Calculated properties

We ran r²SCAN on S6SeTeZn8 (R3m, rhombohedral) and found that its softest optical mode frequency at q = 0 (negative if unstable) is 28.48 cm-1, its κ_l,avg (300 K) is 11.14 W/m·K, its phonon thermal conductivity perpendicular to the c-axis at 300 K is 12.39 W/m·K and its κ_l,avg (300 K, no isotope scattering) is 11.63 W/m·K.

We ran PET-OMat-S (machine-learned potential) on Co5Ni (P2/m, monoclinic) and found that its softest optical mode frequency at q = 0 (negative if unstable) is 122.1 cm-1.